DD-RSH-CAM gives B substituting for S in zinc-blende ZnS (remark: this charge state isn't settled) a distance from the B atom to its nearest neighbour, Zn (charge -2) of 2.02 Å and a displacement of the B atom from the lattice site (charge -2) of 0.07 Å.